Formula & Symmetry & Case & Method & Remark & Highest zone-center phonon frequency [cm⁻¹] \\
\hline
MgZn2As2 & P-3m1 & - & HSE06 hybrid DFT & without LO-TO splitting & 240 \\
Zn$_{2}$Cd$_{3}$SSe$_{4}$ & Imm2, #44 & - & DFT (PBEsol) & without LO-TO splitting & 285 \\
NaMoAl$_{2}$F$_{6}$ & Fm$\bar{3}$m, #225 & on the lattice of NaMoTl2F6 & HISS & without LO-TO splitting & 538 \\
Ta$_{2}$CoAl$_{3}$ & R$\bar{3}$m, #166 & +1% uniaxial strain along [11-20] & HSE06 hybrid DFT & without LO-TO splitting & 543 \\
BeAg2TiSe4 & I-4, tetragonal & - & SevenNet-0 (machine-learned potential) & without LO-TO splitting & 452 \\
magnesium hexafluorotitanate (MgTiF$_{6}$) & C2/m, #12 & - & r2SCAN meta-GGA & without LO-TO splitting & 672 \\
CaPtPb2O6 & Cmmm & at 7.5 GPa & DFT (PBEsol) & without LO-TO splitting & 651 \\
Rb$_{2}$SeBr$_{4}$ & I4/mmm, #139 & +2% biaxial strain in the (110) plane, other dimensions held & SG4 & without LO-TO splitting & 182 \\